Computed values

At the PBEsol level, anatase TiO2 with 1 Zn for Ti and 2 Sb for Ti in 8 formula units (lowest arrangement found, stress-free, space group P2, the ideal anatase cell's axes a ≤ b) (remark: the same calculation in r2SCAN+rVV10 missed its lab check) shows a soft-mode frequency along the a axis of 118 cm-1, a soft-mode wavenumber along b of 118 cm-1, a soft-mode wavenumber along c of 146 cm-1, a relative contribution of the soft mode to the lattice dielectric constant along a of 0.14, a proportion of the ionic dielectric response along b arising from the soft phonon of 0.14 and a fraction of the c-axis ionic permittivity due to the soft mode of 0.17.
At the PBEsol level, perovskite-type SrTiO₃ in which zinc replaces 1 of the strontium atoms in 4 formula units (stress-free, space group Pm, pseudocubic axes a ≤ b ≤ c) (remark: the same calculation in r2SCAN+rVV10 missed its lab check; the cell is polar, so this may be a frozen ferroelectric's response; omits the quantum motion that keeps real SrTiO3 non-polar) shows a soft-mode frequency along the a axis of 106 cm-1, a soft-mode wavenumber along b of 99 cm-1, a soft-mode wavenumber along c of 175 cm-1, a relative contribution of the soft mode to the lattice dielectric constant along a of 0.14, a proportion of the ionic dielectric response along b arising from the soft phonon of 0.32 and a fraction of the c-axis ionic permittivity due to the soft mode of 0.21.